Computed values

Crystal; Case; Functional; Remark; Result
gas-phase abstraction Ru(EtCp)(dmpd) + OH → Ru(cyclo[C(CH2CH2)CHCHCHCH])(dmpd) + H2O; dmpd: 2,4-dimethylpentadienyl; PW6B95-D3(BJ)//ωB97X-D3(BJ); the same calculation in ωB97M-V missed its lab check on transition metals' reaction enthalpies; enthalpy change from reactants to products at 298 K -20.5 kJ/mol
gaseous cyclo[CH(CH(CH3)2)CH2CH2CH(CH3)CH2CH2]; 10 Pa in N₂ diluent (100 Pa); unimolecular rate theory on ωB97M(2)//PBE0-D3(BJ); "the same calculation in ωB97M-V missed its lab check on main-group rates; faster routes may be missing"; "upper-limit log10 k_tot (k_tot in s⁻¹), single-step unimolecular dissociation, all channels, 100 °C -28.4; upper-limit log10 k_tot (k_tot in s⁻¹), single-step unimolecular dissociation, all channels, 200 °C -17.8; upper-limit log10 k_tot (k_tot in s⁻¹), single-step unimolecular dissociation, all channels, 300 °C -10.9; upper-limit log10 k_tot (k_tot in s⁻¹), single-step unimolecular dissociation, all channels, 400 °C -6.1; minimum possible temperature for the overall single-step unimolecular decomposition rate to reach 0.01 s⁻¹ 515 °C"
dipolar dissociation (DD) channel e⁻ + CH₃CHF → H⁻ + [C₂H₃F]⁺ + e⁻ (gas phase); parent molecule: 1-fluoroethyl radical; r2SCAN-D4//ωB97X-D3(BJ); not checked against measurements; thermodynamic threshold energy at 0 K 11.05 eV
Ti(CH3C(CH2)CH3)Cl3 adsorbed on Al-terminated γ-TiAl(110); -; rev-vdW-DF2; some starts fell apart, so it may be short-lived; r_max(Ti–Cl), adsorbate-internal bonds 2.52 Å
gas-phase reaction In(NEt2)3 → In(NHEt)(NEt2)2 + C2H4; -; ωB97M-V//PBE0-D3(BJ); not checked against measurements; "reaction enthalpy change, ΔH_rxn (298 K) 77.4 kJ/mol; Gibbs energy change on reaction at 298 K and 1 bar 27 kJ/mol; Gibbs energy change on reaction at 500 K and 1 bar -8 kJ/mol; Gibbs energy change on reaction at 700 K and 1 bar -44 kJ/mol"
bare TiN(100) surface; "reaction Ru(C6H6)(chd) → Ru(chd)* + C6H6* (Ru(C6H6)(chd) = (benzene)(1,3-cyclohexadiene)ruthenium) at a full inhibitor layer of acetic acid (bound by AcOH → C2H3O2* + ½ H2; 5.6 per nm²), less one molecule per cell,, supercell area of 1.78 nm²"; r2SCAN+rVV10; "not checked against measurements; from a constrained structure, not a true saddle"; "saddle-point energy relative to the isolated reactants -0.24 eV; transition-state energy difference between the inhibited and uninhibited surfaces (inhibited − uninhibited, each at its best site) 0.73 eV"
gas-phase reaction Ru(C2H5)Cp(CO)2 + SiH(OSiH3)3 → RuHCp(CO)2 + Si(OSiH3)3(CH2CH3); "second reactant: a molecular model of a hydride; surface modeled: silica"; r2SCAN-D4//ωB97X-D3(BJ); not checked against measurements; enthalpy change from reactants to products at 298 K -79.1 kJ/mol
R3m InGaZnO₄ with 25% of the Zn atoms replaced by Mg (3.1×10²¹ cm⁻³); crystal with Ga and Zn in separate layers, periodic array of neutral dopants, at the undoped r2SCAN lattice, site symmetry 3m; r2SCAN meta-GGA; not checked against measurements; "⟨d_NN⟩ around Mg 1.986 Å; shortest Mg nearest-neighbor distance 1.981 Å; length of the longest bond between magnesium and its nearest neighbours 2.001 Å; deviation of the magnesium position from the ideal site 0.06 Å; mean radius R_1 of the replaced atom's first coordination shell in the dopant-free host 1.987 Å"
a-InGaZnO₄ at a low density of 4.75 g/cm³; "Ga atom (bonded to 4 O; 3.48 Å from the defect) at an O vacancy holding one H (charge -1; as H on metal; the missing O was bonded to 1 In, 1 Ga and 2 Zn; nearest metals Zn at 1.7 Å, Ga at 2.0 Å, Zn at 2.3 Å, In at 2.5 Å and Zn at 3.2 Å)"; HSE06 on r2SCAN geometries; "such values missed their lab check; a learned potential made the glass; it may ionize in a larger cell; metals trap two of the electrons, and in HSE06 such forms are almost never as stable as charge +1"; C_Q(⁷¹Ga) 26.8 MHz
Cu(111) with adsorbed H₂O; -; rev-vdW-DF2; this method missed its lab check; ΔE_ads (negative for stable adsorption) -0.31 eV
α-quartz silicon dioxide; C interstitial, net magnetization 0 μB (q = 0), 1 μB (q = -1); r2SCAN meta-GGA; such values missed their lab check; "energy released on relaxing charge state 0 from the equilibrium geometry of charge state -1 to its own 2.14 eV; energy released on relaxing charge state -1 from the equilibrium geometry of charge state 0 to its own 1.62 eV"
amorphous WO₃ with an OH density of 4.1 nm⁻², as a model of native W oxide; "reaction [C2H5O]* + MoO2Cl2 → Cl* + [C2H5O]MoO2Cl at a full inhibitor layer of ethanol (bound by EtOH + OH* → C2H5O* + H2O; 3.4 per nm²), 1.46 nm² supercell, gas pressure 10 Pa"; transition-state theory on optB88-vdW//r2SCAN+rVV10; "not checked against measurements; from a constrained structure, not a true saddle; one patch of a glass that a learned potential made; the products lie above the transition state; with estimated vibrations"; "lg(r_net / s⁻¹) per site, competing pathways excluded, T = 250 °C -11.1; lg(r_net / s⁻¹) per site, competing pathways excluded, T = 400 °C -8.6; lg(r_net / s⁻¹) per site, competing pathways excluded, T = 550 °C -7.0"
(0001) surface of β-Si₃N₄ terminated by NH₂ (6.0 nm⁻²) and NH (6.0 nm⁻²); "etch step (*N)SnF3 + HCl(g) → *NH + SnClF3(g) (HCl breaking the last Sn-N back bond; once the site has reacted with 2 HF; Sn in place of the reacting Si atom; the site also has a dative bond to *NH; the site also has a dative bond to *NH2), in-plane cell area of 1.50 nm²"; HSE06-D3(BJ)//r2SCAN+rVV10 with a ωB97M-V cluster correction; not checked against measurements; "ΔE_ads prior to reaction (< 0 when bound) -0.50 eV; ΔE_rxn with reactants and products at infinite separation 0.87 eV; ΔE (separated reactants → adsorbed products) -1.14 eV; desorption energy E_des of the volatile product 2.01 eV"
SiF₂I(ads) → SiF₂(ads) + I(ads) on NiSi(111) with mixed Ni/Si termination; -; harmonic transition-state theory on r2SCAN+rVV10//rev-vdW-DF2; the same calculation in rev-vdW-DF2 missed its lab check on barriers; "base-10 logarithm of the forward reaction rate constant in s⁻¹ at 200 °C 11.4; base-10 logarithm of the forward reaction rate constant in s⁻¹ at 300 °C 11.6; base-10 logarithm of the forward reaction rate constant in s⁻¹ at 400 °C 11.7; lg(k_rev/s⁻¹) at 300 °C, site-normalised, unit coverages 6.4"
F at the Σ7 STGB (boundary plane (213̄0), tilt axis [0001]) in hcp Ru; taking the place of ruthenium atoms, 3.28 solute atoms per square nanometre; r2SCAN + Landauer transport; "this method missed its lab check on pure metals' clean boundaries; the solute changed the boundary's structure"; "segregation-induced change in GB specific resistance 0.037 fΩ m²; specific resistance 0.614 fΩ m²; average probability of electron reflection 47.3 %; Landauer conductance per unit area 0.7714 ×10¹⁵ S/m²"
Ca-Ti co-doped wurtzite AlN with 8.33% Ca and 8.33% Ti on the cation sites; (0001) growth plane, 0% biaxial strain, disorder represented by a single quasi-random Al₄₀Ca₄Ti₄N₄₈ supercell; DFT-LDA; not checked against measurements; "a-axis lattice parameter 3.162 Å; cell parameter c 4.976 Å"